First-principles data

| compound | space group | method | mass per unit volume [g/cm³] | decomposition energy (negative if stable) [meV per atom] |
|---|---|---|---|---|
| CaSeO2 | P1 | optB86b-vdW | 3.88 | 94 |